First-principles data

According to DFT-PBEsol, CaMg$_{2}$Bi$_{2}$ (P-3m1, trigonal) ([1-100] axis strained uniaxially by +1%) has a mean transverse strain of -0.264 %.